DFT results

| compound | space group | system | method | density of states N(E) averaged over approximately E_F ± 0.2 eV [states/eV per atom] | E(ε) − E(0) [meV/atom] | uniaxial stress (tension positive) [GPa] |
|---|---|---|---|---|---|---|
| CSi7 | R3 | uniaxial strain ε = -0.5% along [11-20] | GFN1-xTB (tight binding) | 0.145 | 0.178 | -0.579 |